Calculated properties

compound & space group & functional & net spin moment [Bohr magnetons per atom] \\
\hline
Zn$_2$AlSbN$_4$ & No. 31 & r²SCAN & 0.00 \\